Simulation summary

Crystal & System & Functional & Remark & Change in adsorbate binding energy from the clean surface (positive = weakened, negative = strengthened) [eV] \\
\hline
O2 adsorbed on Rh(111) precovered with 4.0 Cl per nm² & 1.01 nm² cell & r2SCAN+rVV10//rev-vdW-DF2 & the same calculation in rev-vdW-DF2 missed its lab check on clean surfaces; an adsorbed state may be short-lived; the slab's lower magnetic state isn't used & 0.22 \\
Ru(cyclo[CH2CHCHCHCHCH])(CO)3 adsorbed on Ru(0001) precovered with 7.5 CO per nm² & 1.59 nm² cell & rev-vdW-DF2 & this method missed its lab check on clean surfaces; an adsorbed state may be short-lived; it binds differently on the clean surface & 0.75 \\